Simulation summary

r2SCAN+SOC run on Pt1 W1 Zr6 (I4/mmm, no. 139), P = 3 GPa finished: density of states within about 0.2 eV of the Fermi level = 0.988 states/eV per atom